We ran PBE+D3(BJ) on CsHSO4 in P21/c (-0.5% biaxial strain in the (100) plane) and found that its calculated band gap is 5.74 eV.

We ran PBE0@PBE on AlAs₃In₂ in Imm2, No. 44 (in the unit cell of In₂AlP₃) and found that its calculated band gap is 2.31 eV.